DFT results

Si(100)-(2×1), with one Cl on each dimer atom, reaction Ru(dmbd)(CO)3 → Ru(dmbd)(CO)2* + CO (Ru(dmbd)(CO)3 = tricarbonyl(2,3-dimethylbutadiene)ruthenium), 1.18 nm² cell by r2SCAN+rVV10 (remark: not checked against measurements) -> ΔE_rxn (separated reactants → adsorbed products) 1.13 eV, reaction energy including product desorption, relative to the separated reactants 1.31 eV, reaction energy for desorption of the gaseous product 0.17 eV
amorphous HfO2 film surface with an areal OH density of 6.7/nm², bis(cyclopentadienyl)dimethylhafnium adsorbed on a full inhibitor layer of aniline (bound by aniline + OH* → C6H6N* + H2O; 4.2 per nm²), 1.19 nm² cell by transition-state theory on rev-vdW-DF2//r2SCAN+rVV10 (remark: not checked against measurements; one patch of a glass that a learned potential made; with estimated vibrations) -> log10 of the rate coefficient for molecular desorption in s⁻¹ at 150 °C 12.3
c-boron nitride, fluorine interstitial (F_i), charge +1, no free-carrier scattering, 1e20 defects/cm³ by r2SCAN + T-matrix and Boltzmann transport (remark: this method missed its lab check on dopants that give free carriers; the defect's scattering is probably a little low) -> lattice thermal conductivity κ_L at 200 K 781 W/(m·K), lattice thermal conductivity κ_L at 400 K 361 W/(m·K), lattice thermal conductivity κ_L at 600 K 285 W/(m·K)
amorphous Si3N4 with 4.3 × 10¹⁴ F/cm² and 4.3 × 10¹⁴ NH/cm², etch step (*N)2SiF2 + HF(g) + NH3(g) → (*N)SiF3 + *NH + NH3(g) (HF breaking the Si-N back bond, with NH3 as the proton's relay; once the site has reacted with 1 HF), at the Si that starts bonded to F at 1.58, F at 1.58, N at 1.72 and N at 1.74 Å, whose 1.72 Å bond breaks, 1.16 nm² cell by r2SCAN+rVV10 (remark: one patch of a glass that a learned potential made; one site of one small amorphous model; the surface is metastable, as it has a lower form) -> ΔZPE (separated reactants → TS) 0.11 eV
amorphous SiO2 film surface with an areal OH density of 4.1/nm², reaction O-H* + Hf(OiPr)4 → O-Hf(OiPr)3* + iPrOH (Hf(OiPr)4 = tetraisopropoxohafnium), 1.45 nm² cell, gas at 10 Pa by transition-state theory on ωB97M-V//r2SCAN+rVV10 (remark: r2SCAN+rVV10 missed its lab check on sticking probabilities; a lower path may exist; one patch of a glass that a learned potential made; the slab has a lower form) -> log10(r_net / s⁻¹) per site at 150 °C, competing reactions neglected 4.1, log10(r_net / s⁻¹) per site at 250 °C, competing reactions neglected 4.1, log10(r_net / s⁻¹) per site at 350 °C, competing reactions neglected 4.0, log10(r_net / s⁻¹) per site at 450 °C, competing reactions neglected 3.5
monoclinic ZrO2 (P21/c), interstitial F next to interstitial H, in its lowest form at each charge by HSE06 (remark: not checked against measurements) -> defect relaxation volume for q = 0 3.8 Å3, dE_f/dε for biaxial strain in the (001) plane, tension positive, q = 0 1 meV/%, dE_f/dε (uniaxial stress ∥ [100], tensile ε > 0, q = 0) 26 meV/%
Mo(110) + (2×1)-O(3-fold hollow) at θ = 1/2, inhibitor layer of (dimethylamino)trimethylsilane (bound by SiMe3(NMe2) → SiC3H9* + C2H6N*), 1.82 nm² cell, 0.6 molecules per nm² by r2SCAN+rVV10 (remark: sensitive to the site) -> work function (WF) 4.34 eV
SiI2N(CH3)2 adsorbed on Si-terminated Mo3Si(110) by optB88-vdW//rev-vdW-DF2 (remark: the same calculation in rev-vdW-DF2 missed its lab check; some starts fell apart, so it may be short-lived) -> formation energy relative to CH4(g), NH3(g), SiH4(g), HI(g) and H2(g) -2.33 eV
La4Rh3 (I-43d), r2SCAN structure by HSE06 -> Sharvin conductance per unit area through the (001) plane 0.293 ×10¹⁵ S/m², Sharvin conductance per unit area through the (110) plane 0.295 ×10¹⁵ S/m², Sharvin conductance per unit area through the (111) plane 0.287 ×10¹⁵ S/m²
a-InGaZnO (In:Ga:Zn = 2:1:2), Zn atom (bonded to 4 O; 2.92 Å from the defect) at an O vacancy holding one H (charge +1; as H on metal; the missing O was bonded to 1 In, 1 Ga and 2 Zn; nearest metals Zn at 2.0 Å, Zn at 2.0 Å, Ga at 2.2 Å, In at 2.9 Å and Zn at 3.1 Å) by LAK on r2SCAN geometries (remark: such values missed their lab check; a learned potential made the glass; includes a lasting rearrangement of the glass) -> ⁶⁷Zn quadrupolar coupling constant C_Q 11.2 MHz
clean (110) surface of RuAl, Cl atom (bonded to Si; one of 2 alike) of intact adsorbed SiCl4, coverage 1.00 per nm² by PBEsol ΔSCF on r2SCAN+rVV10 geometries (remark: its lab check passed, but had no case like this; at best metastable, as a reacted form is lower; a charge-transfer final state, so the main line may lie higher) -> binding energy of the Cl 2p3/2 photoemission line (zero at the Fermi level, calibrated using one measured line) 200.64 eV
elementary step HN(CH3)2* + * → CH3NHCH2* + H* on CoSi2(111) with Si termination by rev-vdW-DF2 (remark: this method missed its lab check) -> E_TS − E_IS, with the adsorbed reactant as initial state 1.26 eV, saddle-point energy with respect to the gaseous reactant 0.02 eV
a-InGaZnO (In:Ga:Zn = 4:2:3), Ga atom (bonded to 4 O at 1.84 to 1.88 Å), defect-free, quenched sample 3 by LAK on r2SCAN geometries (remark: such values missed their lab check; a learned potential made the glass) -> nuclear quadrupole coupling constant C_Q of ⁷¹Ga 17.7 MHz
gas-phase reaction SbCl2(NCO) → SbCl2 + NCO by CCSD(T)//PBE0-D3(BJ) (remark: not checked against measurements) -> BDE_298 324.5 kJ/mol
gas-phase dissociative electron attachment e⁻ + Si(allyl)F3 → SiF3 + allyl⁻ by r2SCAN-D4//ωB97X-D3(BJ) (remark: not checked against measurements) -> E_th (thermochemical, 0 K) 2.89 eV
FeB-type hafnium monosilicide (Pnma), r2SCAN structure, axes b < c < a by PBEsol -> v_F (Fermi-surface average) 5.35 ×10⁵ m/s